Ta at the Hf position in Hf4InSn (P4/mcc, No. 124) (1-in-16 replacement) was studied in r2SCAN, where its lattice constant a equals 6.897 Å, its lattice constant c equals 5.540 Å, its mean distance from the doped site to its 5 nearest neighbours equals 2.914 Å and its change in volume per atom equals -1.000 %. A neutral Sr-site vacancy (7-fold site) in Sr2PtI (P21/m, No. 11) (32 atoms/cell) was studied in r2SCAN, where its density of states within about 0.4 eV of the Fermi level equals 0.346 states/eV per atom.